DFT results

- tetragonal Hf₂Ta₄NbC₇ [I4mm, #107], B-for-C substitution (BC) (site 7 of 7), 14.3% B doping: TPSS density of states within about 0.4 eV of the Fermi level 0.294 states/eV per atom
- tetragonal Ba₄CaZn [P4/mmm, #123]: r2SCAN meta-GGA lattice constant a 4.198 Å, lattice constant c 17.30 Å, density 3.566 g/cm³, mean distance to the nearest neighbour 3.859 Å, mean distance from Ba to its 5 nearest neighbours 3.894 Å
- Li3AgF4 [Pm-3m]: DFT (PBEsol) elastic Debye temperature 350.6 K
- tetragonal RuCoNi₂Si₈ [I4/mmm, #139], neutral Ru on the Si site (RuSi) (site 1 of 2), 24-atom supercell: r2SCAN meta-GGA density of states within about 0.4 eV of the Fermi level 0.284 states/eV per atom